Simulation summary

compound, space group, system, theory, remark, result
Ba3P4 (010), #43, 9.2 Å thin film, DFT (r2SCAN), -, mean distance to the nearest neighbour 2.645 Å; distance between the film's outermost nuclei 7.542 Å; shortest distance between two atoms 2.218 Å
FeNiB2 (100), #31, 7.7 Å thin film, DFT-PBE, doubtful, mean distance to the nearest neighbour 1.936 Å; distance between the film's outermost nuclei 6.182 Å; shortest distance between two atoms 1.789 Å
theta-Al2O3 (100), -, 17.4 Å thin film, DFT (r2SCAN), -, mean distance to the nearest neighbour 1.783 Å; distance between the film's outermost nuclei 15.33 Å; shortest distance between two atoms 1.744 Å
TiSi (010), #65, 8.4 Å thin film, DFT-PBE, -, mean distance to the nearest neighbour 2.633 Å; distance between the film's outermost nuclei 6.302 Å; shortest distance between two atoms 2.632 Å
beta-ZrSi, Cmcm, "(010) surface, 14.8 Å film", DFT-PBEsol, -, mean distance to the nearest neighbour 2.625 Å; distance between the film's outermost nuclei 12.39 Å; shortest distance between two atoms 2.447 Å
Ca3BN3, P4/mmm, "(110) surface, 7.6 Å film", DFT-PBE, -, mean distance to the nearest neighbour 1.892 Å; distance between the film's outermost nuclei 5.070 Å; shortest distance between two atoms 1.356 Å
rock-salt ZrN, Fm-3m, "(001) surface, 9.2 Å film", DFT-PBE, -, mean distance to the nearest neighbour 2.211 Å; distance between the film's outermost nuclei 6.941 Å; shortest distance between two atoms 2.127 Å
ordered Ta0.2Nb0.8Ru (100), #12, 19.9 Å thin film, DFT (r2SCAN), -, mean distance to the nearest neighbour 2.610 Å; distance between the film's outermost nuclei 18.40 Å; shortest distance between two atoms 2.510 Å
LiZnN, -, "thin (110)-oriented layer, thickness ≈ 10 Å, Ag substituted for the outermost Li", DFT-PBE, -, mean distance to the nearest neighbour 2.077 Å; height between the outermost atoms 10.75 Å; distance from a replaced site to the nearest atom of the rest of the film 2.427 Å
AgInGe2O6 (11-20), #148, 7.8 Å thin film, DFT-PBEsol, -, mean distance to the nearest neighbour 1.874 Å; distance between the film's outermost nuclei 7.538 Å; shortest distance between two atoms 1.723 Å
TiMoGe2 (010), #187, 4.5 Å thin film, DFT-PBE, -, mean distance to the nearest neighbour 2.560 Å; distance between the film's outermost nuclei 2.989 Å; shortest distance between two atoms 2.305 Å
MnP-type NiSi (100), -, 13.0 Å thin film, DFT-PBE, -, mean distance to the nearest neighbour 2.287 Å; distance between the film's outermost nuclei 12.09 Å; shortest distance between two atoms 2.242 Å
MgLaHg2 (110), #225, 7.9 Å thin film, DFT-PBE, -, mean distance to the nearest neighbour 3.153 Å; distance between the film's outermost nuclei 5.505 Å; shortest distance between two atoms 3.088 Å
Ga2Se3, -, "thin (010)-oriented layer, thickness ≈ 12 Å, S substituted for the outermost Se", DFT-PBEsol, -, mean distance to the nearest neighbour 2.346 Å; height between the outermost atoms 9.815 Å; distance from a replaced site to the nearest atom of the rest of the film 2.209 Å
HfSnO4 (010), #65, 6.9 Å thin film, DFT-PBE, -, mean distance to the nearest neighbour 2.006 Å; distance between the film's outermost nuclei 6.486 Å; shortest distance between two atoms 1.939 Å
B2 ScRu, Pm-3m, "(110) surface, 9.0 Å film", DFT-PBEsol, -, mean distance to the nearest neighbour 2.690 Å; distance between the film's outermost nuclei 6.643 Å; shortest distance between two atoms 2.688 Å